Simulation summary

compound, space group, case, method, remark, result, experiment
beta-Ga2O3, C2/m, -, LDA, -, formation energy -2.1 eV/atom, "formation enthalpy = -259.9 kcal/mol, or -2.254 eV/atom (298 K)"
sodium antimony hexafluoride (NaSbF6), "Fm-3m, No. 225", -, GW (G0W0@PBE), -, theoretical smallest direct gap 9.955 eV, -
silicon(IV) oxide (SiO2), "I41/amd, No. 141", -, r2SCAN, -, energy relative to the C2 structure 163.0 meV/atom, -
AgNi2Mn3P3, "Amm2, No. 38", (001)-plane biaxial strain: -1.6%, PBEsol, -, volume 12 Å³/atom, -
GaAuMn6C2, "P4/mmm, No. 123", -, SevenNet-l3i5 (machine-learned potential), -, formation energy -0.1 eV/atom, -
ordered WS1.5Se0.5, -, sheet, GLLB-SC, -, theoretical smallest direct gap 2.503 eV, -
Mn2CdTe3, "P3m1, No. 156", uniaxial [0001] strain of -2%, PBE, -, "density of states within about 0.4 eV of the Fermi level 0.307 states/eV per atom; largest spin moment on one atom 4.081 μB; energy relative to the unstrained cell 1.548 meV/atom; uniaxial stress, positive in tension -0.991 GPa", -
MoHfSe5, "I4mm, No. 107", 1 GPa, PET-OMat-S (machine-learned potential), -, volume 40 Å³/atom, -
HfFe2ZnO6, "R3, No. 146", shear strain of +2.25% between the [0001] and [11-20] directions, PBE0, -, theoretical band gap 4.4 eV, -
In3Ag5Cu2, "Pm, No. 6", -, WC, -, volume 18 Å³/atom, -
GeHf2O6, "C2, No. 5", -, MACE-MPA-0+D3(BJ) (machine-learned potential), -, volume 17 Å³/atom, -
ordered Zr0.5Ti0.5N, "R-3m, No. 166", using the ZrMoN2 cell parameters, PBEsol, -, density of states within about 0.2 eV of the Fermi level 0.397 states/eV per atom, -
Mn2NdBP, "Cmcm, No. 63", -, PBE, -, volume 14 Å³/atom, -
Al2ScY3N6, "Pmmm, No. 47", -, PET-MAD-S 1.6 (machine-learned potential), -, volume 12 Å³/atom, -
InRh2Ge3, "Fmm2, No. 42", -, PET-MAD-S 1.6 (machine-learned potential), -, bulk modulus 127 GPa, -
gallium monotelluride (GaTe), -, "sheet, under an in-plane biaxial strain of -0.75%", WC, -, hole mass (harmonic mean over directions) 2.203 m_e, -
NiIr2Si6, "I4/mmm, No. 139", -, PBEsol, -, elastic constant C33 234.7 GPa; elastic constant C44 63.41 GPa, -
ordered W0.25Mo0.75Ru3, "Pmm2, No. 25", uniaxial [001] strain of -1%, PET-OMat-S (machine-learned potential), -, "energy relative to the unstrained cell 1.099 meV/atom; uniaxial stress, positive in tension -2.436 GPa", -
Re2TaTi, "Pmmm, No. 47", -, PBEsol, -, density 16.30 g/cm³; mean distance to the nearest neighbour 2.680 Å; lattice constant a 3.124 Å; lattice constant b 4.355 Å; lattice constant c 4.502 Å; mean distance from the Re site to its 8 nearest neighbours 2.710 Å, -
AlYInN3, "P21, No. 4", -, PBEsol, -, volume 14 Å³/atom, -
AgNaSe, "P4/nmm, No. 129", -, PBEsol, doubtful, elastic constant C44 16.09 GPa; Poisson's ratio (Hill average) 0.311; longitudinal speed of sound in a polycrystal 3.410 km/s; transverse speed of sound in a polycrystal 1.787 km/s; elastic Debye temperature 215.1 K, -
Li2VNbO6, R-3, on the lattice of Li2TaNbO6, PBE, -, mean distance to the nearest neighbour 1.966 Å; mean distance from the V site to its 6 nearest neighbours 1.912 Å, -
Al4N2PAs, "I-42m, No. 121", -, PBEsol, -, theoretical band gap 0.0 eV, -
Li2AsPS6, "Cm, No. 8", -, HSE06@PBE, -, theoretical band gap 2.5 eV, -
Sn2Cu5Ag, "Pm, No. 6", -, PET-OMAD-S (machine-learned potential), -, lowest optical phonon at the zone centre (negative if imaginary) 70.26 cm⁻¹, -
luzonite-type Ga0.75In0.25P, -, -, PBEsol, -, formation energy -0.3 eV/atom, -
Rh5B4, "P63/mmc, No. 194", uniaxial [11-20] strain of -0.5%, PET-OMAD-S (machine-learned potential), -, "energy relative to the unstrained cell 0.180 meV/atom; uniaxial stress, positive in tension -1.088 GPa", -
Al2MoTi, "P3m1, No. 156", -, PBE, -, density of states within about 0.4 eV of the Fermi level 0.919 states/eV per atom, -
ZrHfGe2O8, "C2/m, No. 12", -, r2SCAN, -, volume 11 Å³/atom, -
Al2TaTi, "Pmmm, No. 47", -, SevenNet-0 (machine-learned potential), -, volume 16 Å³/atom, -
CrMnSeTe, P3m1, on the lattice of CrFeSeTe, r2SCAN, -, theoretical band gap 0.0 eV, -
BiTh2N2, "I4/mmm, No. 139", -, r2SCAN, without LO-TO splitting, highest zone-center phonon frequency 547 cm-1, -